With SevenNet-l3i5 (machine-learned potential), we obtain for Au3NbSe3S (R3m) (remark: without LO-TO splitting) a highest-frequency Γ mode without LO–TO splitting of 348 cm^-1.
With PET-OMat-S (machine-learned potential), we obtain for Al<sub>5</sub>BP<sub>6</sub> (Cm) (remark: without LO-TO splitting) a highest-frequency Γ mode without LO–TO splitting of 603 cm^-1.